We ran transition-state theory on rev-vdW-DF2//r²SCAN+rVV10 (no better than guessing on published processes) on the initial uptake of MoOCl4 with no inhibitor on bare TiN(100) versus amorphous SiO2 with 4.1 OH per nm² (precursor at 10 Pa) (remark: this method missed its lab check on sticking probabilities; first steps on ideal surfaces, not a film's selectivity; one patch of a glass that a learned potential made; the slab has a lower form; this approach missed its lab check on selectivity; uptake on TiN(100) may be too high) and found that its log10(rate on TiN(100) / rate on SiO2) at 250 °C is 2.3, its log10(rate on TiN(100) / rate on SiO2) at 400 °C is 2.9 and its log10(rate on TiN(100) / rate on SiO2) at 550 °C is 3.2.